crystal; system; theory; remark; result
zinc- and titanium-codoped wurtzite GaN, with 12.5% and 12.5% of cation sites occupied, respectively; no applied stress, one quasirandom Ga36Zn6Ti6N48 supercell, single-domain homogeneous reversal by way of the h-BN-type structure; r2SCAN; not checked against measurements; "switching barrier 338.9 meV per formula unit; energy of the reversed state relative to the start, with the dopants left in place -1.2 meV per formula unit; spontaneous polarization (half the charge switched along c) 130.3 μC/cm²"
Gd,Ti-codoped polar orthorhombic (Pca2_1) ZrO2 with Gd on 6.25% and Ti on 3.12% of the cation sites and compensating vacancies on 1.56% of the O sites; cell relaxed to zero stress, single Zr29Gd2TiO63 SQS, lowest-energy polarization inversion path found with no imposed uniformity, 32 f.u.; r2SCAN+rVV10; not checked against measurements; switching barrier 14.2 meV per formula unit
Ga-doped polar orthorhombic Hf0.5Zr0.5O2 (Pca2₁) with Ga on 12.5% of cation sites and charge-compensating vacancies on 3.12% of O sites; fully relaxed, one Hf14Zr14Ga4O62 SQS, uniform shift-across (SA) switching path through Pbcm, O passing through the cation planes; r2SCAN+rVV10; "not checked against measurements; includes an atom's hop to another site"; "switching barrier 141.9 meV per formula unit; energy of the reversed state relative to the start, with the dopants left in place 17.8 meV per formula unit; spontaneous polarization (half the charge switched along c) 76.2 μC/cm²"
Pca2_1 HfO2:Ce (12.5% of cation sites) with the dopants placed in successive adjacent cation planes perpendicular to the polar phase's c axis; polar–spacer layer exchange pathway, uniform ferroelectric switching in a Hf28Ce4O64 supercell at zero stress; r2SCAN+rVV10; "not checked against measurements; another path to the same state is lower"; switching barrier 71.2 meV per formula unit
wurtzite AlN with Lu on 16.7% of the cation sites; (0001) film at +3% biaxial strain, one quasi-random Al40Lu8N48 cell, uniform polarization reversal through the layered hexagonal structure; LDA; not checked against measurements; "switching barrier 154.5 meV per formula unit; energy of the reversed state relative to the start, with the dopants left in place 1.3 meV per formula unit; spontaneous polarization (half the charge switched along c) 104.5 μC/cm²"
wurtzite-structure Al0.75Sc0.25N with 8.33% of its cation sites occupied by La; (0001) film, in-plane biaxial strain 0%, a single quasi-random Al32Sc12La4N48 configuration, best (lowest) unconstrained path found for reversing P in 48 f.u.; LDA; not checked against measurements; switching barrier 65.3 meV per formula unit
polar orthorhombic (Pca21) ZrO2 with Mg on 3.12% of the cation sites and compensating vacancies on 1.56% of the O sites; (111) film at +1% biaxial strain, one quasi-random Zr31MgO63 cell, uniform polarization reversal through the tetragonal structure; r2SCAN+rVV10; not checked against measurements; "switching barrier 26.2 meV per formula unit; energy of the reversed state relative to the start, with the dopants left in place 7.0 meV per formula unit; spontaneous polarization (half the charge switched along c) 46.7 μC/cm²; spontaneous polarization (normal to the film) 26.9 μC/cm²"
Pca2_1 HfO2:Al with 6.25% Al on the cation sublattice and 1.56% compensating plus 1.56% uncompensated V_O on the O sublattice; fully relaxed, one Hf30Al2O62 SQS, uniform shift-across (SA) switching path through Pbcm, O passing through the cation planes; r2SCAN; not checked against measurements; "switching barrier 171.8 meV per formula unit; energy of the reversed state relative to the start, with the dopants left in place 34.3 meV per formula unit; spontaneous polarization (half the charge switched along c) 72.9 μC/cm²"
polar Pca2₁ ZrO2 with cation-site fractions of 12.5% In and 12.5% Ta; unstressed, one Zr24In4Ta4O64 SQS, uniform polarization inversion, polar → tetragonal → reversed polar; r2SCAN+rVV10; not checked against measurements; "switching barrier 50.2 meV per formula unit; energy of the reversed state relative to the start, with the dopants left in place 0.2 meV per formula unit; spontaneous polarization (half the charge switched along c) 52.7 μC/cm²"
oxygen-deficient ferroelectric o-phase HfO2 (Pca2_1), uncompensated, O-site vacancy fraction 1.56%; polar–spacer layer exchange pathway, uniform ferroelectric switching in a Hf32O63 supercell at zero stress; r2SCAN+rVV10; "not checked against measurements; another path to the same state is lower"; switching barrier 104.5 meV per formula unit
polar orthorhombic (Pca21) Hf0.5Zr0.5O2; (111) film at +3% biaxial strain, one quasi-random Hf16Zr16O64 cell, uniform polarization reversal through the tetragonal structure; PBEsol; "not checked against measurements; the tetragonal structure is no minimum here, so the path may pass by others"; "switching barrier 28.7 meV per formula unit; spontaneous polarization (half the charge switched along c) 44.3 μC/cm²"
wurtzite AlN with In on 33.3% of the cation sites; (0001) film at +3% biaxial strain, one quasi-random Al32In16N48 cell, lowest unconstrained path found for polarization reversal in 48 formula units; HSE06 on r2SCAN+rVV10 geometries; not checked against measurements; switching barrier 79.1 meV per formula unit
ZrO2 (Pca2₁) doped with Ti at 6.25% of the cation sublattice; (001) film, in-plane biaxial strain +2%, a single quasi-random Zr30Ti2O64 configuration, best (lowest) unconstrained path found for reversing P in 32 f.u.; LDA; "not checked against measurements; the path passes a structure below both polar states; its saddle is one of uniform reversal"; switching barrier 8.6 meV per formula unit
magnesium- and silicon-codoped wurtzite GaN, with 16.7% and 16.7% of cation sites occupied, respectively; no applied stress, one quasirandom Ga32Mg8Si8N48 supercell, single-domain homogeneous reversal by way of the h-BN-type structure; r2SCAN; not checked against measurements; "switching barrier 432.9 meV per formula unit; energy of the reversed state relative to the start, with the dopants left in place 2.9 meV per formula unit; spontaneous polarization (half the charge switched along c) 133.9 μC/cm²"
wurtzite-structure GaN with 41.7% of its cation sites occupied by Sc; +3% biaxially strained (0001) film, disorder represented by a single Ga28Sc20N48 SQS, concerted polarization flip through the flat-layered hexagonal structure; HSE06 on r2SCAN+rVV10 geometries; not checked against measurements; switching barrier 127.6 meV per formula unit
zinc- and silicon-codoped wurtzite GaN, with 8.33% and 8.33% of cation sites occupied, respectively; cell relaxed to zero stress, single Ga40Zn4Si4N48 SQS, lowest-energy polarization inversion path found with no imposed uniformity, 48 f.u.; HSE06 on r2SCAN+rVV10 geometries; not checked against measurements; switching barrier 98.3 meV per formula unit